{"compound": "In₄NiLa (010) surface", "space_group": "Cmcm, orthorhombic", "system": "no spin", "method": "DFT-r2SCAN", "surface energy γ [J m⁻²]": 0.88}
{"compound": "RhNi₂Sc₆ (110) surface", "space_group": "Immm, orthorhombic", "system": "no spin", "method": "DFT-r2SCAN", "surface energy γ [J m⁻²]": 1.51}
{"compound": "Mn₃Nb₃C (211) surface", "space_group": "I4₁md, tetragonal", "method": "DFT-r2SCAN", "surface energy γ [J m⁻²]": 2.65}
{"compound": "Na₂RbP (210) surface", "space_group": "Fm3̄m, cubic", "method": "r²SCAN+rVV10", "surface energy γ [J m⁻²]": 0.46}
{"compound": "Mn2CoGe", "space_group": "I-4m2", "system": "(112) surface", "method": "DFT-r2SCAN", "surface energy γ [J m⁻²]": 1.38}
{"compound": "Ga₃FeMn₂ (100) surface", "space_group": "P4/mmm, tetragonal", "method": "DFT-r2SCAN", "surface energy γ [J m⁻²]": 1.46}
{"compound": "MgSiAsP (010) surface", "space_group": "Cc, monoclinic", "method": "r²SCAN+rVV10", "surface energy γ [J m⁻²]": 0.93}
{"compound": "IrCaO₃ (023) surface", "space_group": "Cmcm, orthorhombic", "method": "DFT-r2SCAN", "surface energy γ [J m⁻²]": 1.49}
{"compound": "SnGa₂GeS₆ (011) surface", "space_group": "Fdd2, orthorhombic", "method": "r²SCAN+rVV10", "surface energy γ [J m⁻²]": 0.32}
{"compound": "V₈N (110) surface", "space_group": "P4₂/mnm, tetragonal", "method": "DFT-r2SCAN", "surface energy γ [J m⁻²]": 2.69}
{"compound": "SnIrLa (213̄0) surface", "space_group": "P6̄2m, hexagonal", "method": "DFT-r2SCAN", "surface energy γ [J m⁻²]": 1.18}
{"compound": "BaNa₂SiS₄ (110) surface", "space_group": "I4̄2m, tetragonal", "method": "DFT-r2SCAN", "surface energy γ [J m⁻²]": 0.42}
{"compound": "Ga₃Mn₂ (112̄0) surface", "space_group": "P3̄m1, trigonal", "method": "DFT-r2SCAN", "surface energy γ [J m⁻²]": 1.14}
{"compound": "spinel Rh₂MnO₄ (211) surface", "method": "r²SCAN+U", "remark": "may be polar", "surface energy γ [J m⁻²]": 1.76}
{"compound": "PtTiSi (112) surface", "space_group": "Pnma, orthorhombic", "method": "DFT-r2SCAN", "surface energy γ [J m⁻²]": 2.00}
{"compound": "SiTe (112̄6) surface", "space_group": "R3m, rhombohedral", "method": "r²SCAN+rVV10", "surface energy γ [J m⁻²]": 0.43}
{"compound": "C₁₆H₁₂N₂ClF (112) surface", "space_group": "P1̄, triclinic", "method": "r²SCAN+rVV10", "surface energy γ [J m⁻²]": 0.13}
{"compound": "IrBa₂O₅ (001) surface", "space_group": "Pnma, orthorhombic", "method": "r²SCAN+rVV10", "surface energy γ [J m⁻²]": 0.65}
{"compound": "SiI₂Br (010) surface", "space_group": "C2/m, monoclinic", "method": "r²SCAN+rVV10", "surface energy γ [J m⁻²]": 0.10}
{"compound": "In₂AsP (112) surface", "space_group": "P4̄m2, tetragonal", "method": "DFT-r2SCAN", "surface energy γ [J m⁻²]": 0.64}
{"compound": "Bi₂O₆S (001) surface", "space_group": "C2/c, monoclinic", "method": "DFT-r2SCAN", "surface energy γ [J m⁻²]": 0.44}
{"compound": "Al₂Fe₃Si₄ (114) surface", "space_group": "Cmcm, orthorhombic", "system": "no spin", "method": "DFT-r2SCAN", "surface energy γ [J m⁻²]": 2.01}
{"compound": "Au2GaAlS4", "space_group": "I-4", "system": "(121) surface", "method": "DFT-r2SCAN", "remark": "perhaps lowered by a distortion", "surface energy γ [J m⁻²]": 0.22}
{"compound": "Ru₂Mg₂O₇ (111) surface", "space_group": "I4₁22, tetragonal", "method": "DFT-r2SCAN", "remark": "may be polar", "surface energy γ [J m⁻²]": 1.23}